First-principles data

HSE06@PBE predicts that a neutral Se vacancy (site 6 of 7) in SnGa4Se7 in Pc (24-atom cell) has a calculated largest energy gap near the Fermi level of 0.839 eV and a calculated energy gap between occupied and unoccupied states of 0.839 eV. As measured, undoped SnGa4Se7 (monoclinic, Pc) has a band gap of 2.55 eV (single crystal).